First-principles data

crystal & symmetry & case & functional & remark & result \\
\hline
Cd3Hg2Se5 & R3m & +1% biaxial strain in the (10-10) plane, other dimensions held & PET-OMat-S (machine-learned potential) & - & lowest zone-center optical phonon frequency (negative if imaginary) 18.56 cm-1 \\
orthorhombic In$_{4}$N$_{3}$Sb & Pmm2 & - & DFT-PBEsol & - & lowest zone-center optical phonon frequency (negative if imaginary) 51.99 cm-1 \\
CuAu-ordered CuInS$_{2}$ & - & - & PET-OMat-S (machine-learned potential) & - & lowest zone-center optical phonon frequency (negative if imaginary) 63.89 cm-1 \\
SrCa3Ag6Ga2 & R3m & - & PET-MAD-S 1.6 (machine-learned potential) & - & lowest zone-center optical phonon frequency (negative if imaginary) 46.52 cm-1 \\
RhPdAs & P4/nmm & - & HISS & - & lowest zone-center optical phonon frequency (negative if imaginary) 58.96 cm-1 \\
cubic MnMo$_{2}$Re & F$\bar{4}$3m & - & DFT (r2SCAN) & not the ground state; doubtful & lowest zone-center optical phonon frequency (negative if imaginary) 168.2 cm-1 \\
rhombohedral Ga$_{2}$SbSe & R$\bar{3}$m & - & PET-OMat-S (machine-learned potential) & - & lowest zone-center optical phonon frequency (negative if imaginary) 59.59 cm-1 \\
monoclinic GaInSSe$_{2}$ & Cc & - & DFT-PBEsol & - & lowest zone-center optical phonon frequency (negative if imaginary) 39.47 cm-1; average ε$_{∞}$ 5.687; mean long-wavelength refractive index 2.385 \\